Simulation summary

We ran r2SCAN on O on P's site at the In core of the perfect 60° dislocation in InP (indium phosphide) (F$\bar{4}$3m, no. 216) (Burgers vector 1/2⟨110⟩, line along ⟨110⟩, glide plane (111), core structure: glide set, with a 5/7 ring and a single period, one defect per 16.7 Å of line) (remark: not checked against measurements) and found that its transition level above the bulk valence band (+1/0, in the bulk) is 0.87 eV.

We ran r2SCAN on N on Si's site at the Si core of the basal 90° Shockley partial in SiC (P63mc) (4H polytype, Burgers vector 1/3⟨1-100⟩, line along ⟨11-20⟩, glide plane (0001), core structure: glide set, with the single-period reconstruction, one defect per 12.3 Å of line) (remark: not checked against measurements) and found that its transition level above the bulk valence band (+1/0, at the core) is 0.78 eV, its transition level above the bulk valence band (0/-1, at the core) is 1.52 eV, its transition level above the bulk valence band (+1/0, in the bulk) is 1.33 eV and its transition level above the bulk valence band (0/-1, in the bulk) is 1.83 eV.

When In on Si's site at the Frank partial of vacancy type in Si (Fd-3m) (Burgers vector 1/3⟨111⟩, line along ⟨110⟩, fault plane (111), core structure: 5/7 ring, with every atom fourfold, one defect per 15.4 Å of line) is calculated with r2SCAN (remark: not checked against measurements), the transition level above the bulk valence band (+1/0, at the core) is 0.40 eV, the transition level above the bulk valence band (0/-1, at the core) is 0.43 eV and the transition level above the bulk valence band (0/-1, in the bulk) is 0.07 eV.

We ran r2SCAN on Li interstitial at the As-core 90° Shockley partial dislocation in GaAs (gallium arsenide) (F$\bar{4}$3m, no. 216) (Burgers vector 1/6⟨112⟩, line along ⟨110⟩, glide plane (111), core structure: glide set, with the double-period reconstruction, one defect per 16.0 Å of line) (remark: not checked against measurements; includes the potential of a charged line, which depends on the cell) and found that its transition level above the bulk valence band (+1/-1, at the core) is 0.32 eV and its transition level above the bulk valence band (-1/-3, at the core) is 0.37 eV.